Within r²SCAN, a (101) slab of NiTiSi4 (P4/mmm, no. 123) (6.3 Å thick) is found to have a mean distance to the nearest neighbour of 2.353 Å, a distance between the film's outermost nuclei of 4.693 Å and a shortest distance between two atoms of 2.295 Å.
A nanosheet of YCl (R-3m, no. 166) (layer number N = 1) was studied in r2SCAN+D3(BJ), where its mean distance to the nearest neighbour equals 2.767 Å, its height between the outermost atoms equals 6.330 Å and its lattice constant a equals 3.727 Å.
A sheet of PtSeTe (P3m1) (3 layers) was studied in PBE+D3(BJ), where its mean distance to the nearest neighbour equals 2.605 Å, its height between the outermost atoms equals 12.62 Å and its mean spacing of the layers equals 4.966 Å.
Within GGA-PBE, the (110) surface of BeZnO2 (I-42d) (7.6 Å film) is found to have a mean distance to the nearest neighbour of 1.692 Å, a distance between the film's outermost nuclei of 6.429 Å and a shortest distance between two atoms of 1.537 Å.